When HRb₃Te (space group Pm3̄m, cubic) is calculated with r2SCAN+rVV10, the volumetric mass density is 3.75 g cm⁻³, the energy above the convex hull of competing phases is -31 meV per atom and the cohesive energy of the solid is 2.33 eV per atom.
When Al4CO4 (space group Cmc21) is calculated with G₀W₀@r2SCAN, the calculated E_g (G0W0) is 6.27 eV.
We ran DFT (r2SCAN) on a (101̄4) slab of Cs₂F₅GdHNa (space group P3m1, trigonal) and found that its γ_surf is 0.36 J/m^2.
When ordered Mg₀.₅Hg₀.₂₅Cd₀.₂₅S (space group I4̄2m, tetragonal) is calculated with DFT (r2SCAN), the DOS effective mass of electrons m_de is 0.22 m_e, the valence-band DOS effective mass is 2.05 m_e, the minimum CB to CB+1 separation ΔE_min around the CBM is 2.12 eV, the lightest principal electron mass is 0.22 m_e, the electron effective mass in the heaviest direction is 0.25 m_e and the energy separation between the CBM and the opposite-spin conduction band edge is 0.00 eV.